Q: What does r2SCAN meta-GGA give for NiAl (Pm-3m, No. 221) (under uniaxial tension along [110], all other stress components relaxed)?
A: The effective elastic modulus of the slowest sound wave at tensile strain ε = 7.5% is 10.8 GPa.

Task: estimate the r2SCAN meta-GGA result for Al (Fm-3m, No. 225) (under (110)[001] shear, all other stress components relaxed).
Answer: minimum eigenvalue of the acoustic tensor at 17.5% shear strain 13.8 GPa

Q: What does r2SCAN meta-GGA give for CoSi2 (Fm-3m, No. 225) (fluorite-type structure, in uniaxial strain normal to (100), lateral lattice held) (remark: run without spin, though a magnetic state lies lower at the highest stress)?
A: The effective elastic modulus of the slowest sound wave at tensile strain ε = 24% is 28.0 GPa.

Q: What does r2SCAN meta-GGA give for Ir (Fm-3m, No. 225) (under (111)[-1-12] shear, all other stress components relaxed) (remark: past the first instability in r2SCAN)?
A: The minimum eigenvalue of the acoustic tensor at 17.5% shear strain is 26.6 GPa.

Task: estimate the r2SCAN meta-GGA result for WSi2 (I4/mmm, No. 139) (C11b, tension ∥ [001], all other σ_ij = 0).
Answer: effective elastic modulus of the slowest sound wave at tensile strain ε = 5% 160.0 GPa and effective elastic modulus of the slowest sound wave at tensile strain ε = 7.5% 131.4 GPa

Task: estimate the r2SCAN meta-GGA result for Ta (Im-3m, No. 229) (uniaxial tension along [111] superimposed on a constant hydrostatic pressure of 4 GPa, other stress components relaxed, stress and strain relative to the hydrostatic state) (remark: the structure may change to another form before the highest stress; past the first instability in r2SCAN).
Answer: effective elastic modulus of the slowest sound wave at tensile strain ε = 22.5% 15.5 GPa, effective elastic modulus of the slowest sound wave at tensile strain ε = 25% 9.9 GPa, effective elastic modulus of the slowest sound wave at tensile strain ε = 27.5% 2.9 GPa and effective elastic modulus of the slowest sound wave at tensile strain ε = 32.5% -11.6 GPa

Task: estimate the r2SCAN meta-GGA result for Si (Fd-3m, No. 227) (compressive loading in the [100] direction, uniaxial stress state).
Answer: stiffness of the softest long-wavelength acoustic mode at 16% compressive strain 14.1 GPa

Task: estimate the r2SCAN meta-GGA result for Ge (Fd-3m) (under a constant hydrostatic tension of 2 GPa, in tension along [111], other stresses relaxed, stress and strain counted from the hydrostatic state).
Answer: effective elastic modulus of the slowest sound wave at tensile strain ε = 15% 12.0 GPa

Task: estimate the r2SCAN meta-GGA result for ZrO2 (P42/nmc) (tetragonal structure, in shear on (010) along [100], other stresses relaxed) (remark: past the first instability in r2SCAN).
Answer: minimum eigenvalue of the acoustic tensor at 10.5% shear strain -34.1 GPa and minimum eigenvalue of the acoustic tensor at 17.5% shear strain -5018.3 GPa

Task: estimate the r2SCAN meta-GGA result for InP (F-43m, No. 216) (under uniaxial strain perpendicular to (100), in-plane lattice parameters fixed).
Answer: effective elastic modulus of the slowest sound wave at tensile strain ε = 33% 1.6 GPa